{"formula": "rupture of the Si–O bond of SiF3-OB(OH)2 (a molecular model of borosilicate glass) by the HF2⁻ anion in water", "case": "with 3 extra explicit water molecules and 1 M etchant, via an associative route", "xc": "LC-ωPBE-D3(BJ)/SMD//B3LYP-D4", "remark": "this method missed its lab check", "Gibbs energy barrier at 25 °C (largest rise from the reactants or any minimum reached first) [kJ/mol]": 23.0, "log10 of the Eyring rate per bond in s⁻¹ (25 °C, 1 mol/L of etchant)": 8.8}
{"formula": "scission of CH3NCH* into CH3NC* and H* on Si-terminated MnP-type RhSi(011) (cell axes ordered b < a < c)", "xc": "rev-vdW-DF2", "C-H distance in the transition state (breaking bond) [Å]": 1.73, "magnitude of the transition state's imaginary frequency (rigid slab) [cm-1]": 685, "net Bader charge on the adsorbate in the transition state [e]": -0.68, "zero-point correction to the forward barrier [eV]": -0.17}